r²SCAN gives a sheet of LiZnCl3 an E_vac − E_VBM of 8.20 eV.
HSE06 gives a cadmium dopant on a gallium site in a sheet of BiSb2GaSe6 (1 in 4) (remark: doubtful) a net spin magnetic moment per cell of 0.500 μ_B and a largest atomic spin magnetic moment of 0.060 μ_B.
r²SCAN+SOC predicts that Ni substituting for Pt in La2Pt6PdB (space group R-3m) (1 in 24) has a DOS near EF (about ±0.4 eV) of 0.493 states/eV per atom.
r²SCAN+rVV10 predicts that a nanosheet of monoclinic Hf2PtS3Se3 (space group No. 8) (2 layers) has a cleaving energy of 0.35 J/m^2.